densified amorphous SiO2, one Xe atom, at one cell's lowest site, centred 2.41 Å from the nearest atom of the undisturbed glass, closest contact Xe to O 2.92 Å | r²SCAN+rVV10 (remark: not checked against measurements; the glass is a bond-switching model) | solution energy E_sol (gas-phase reference, negative = bound): 1.15 eV | ZPE correction to the solution energy: 0.02 eV
clean surface of InGaZnO₄ in the amorphous phase, C atom (bonded to 2 H, O and C; C-O 1.41 Å, C-C 1.51 Å; one of 3 alike) of intact adsorbed Si(OEt)4, coverage 0.86 per nm² | r²SCAN on r²SCAN+rVV10 geometries (remark: one small patch, and a learned potential made the glass; at best metastable, as a reacted form is lower) | ground-state partial charge on C from Bader analysis: 0.62 e | C Bader charge (core-hole state, incl. hole charge): -0.52 e | increase in the adsorbate's Bader electron population with the core hole (an overestimate of the charge transfer): 0.10 | initial-state C 1s CLS range over like atoms (max − min): 0.09 eV
ferroelectric orthorhombic hafnia, defect pair of a hydrogen interstitial defect and nitrogen replacing oxygen, charge -2, at a 4-fold site of O, C1 symmetry, local vibrational mode: the 2nd highest of 3 | HSE06 at r²SCAN's lattice | harmonic vibrational frequency: 1312 cm-1